Ti₂TaW₃ in Cmmm, orthorhombic
functional: HSE06 hybrid DFT
bulk modulus: 224 GPa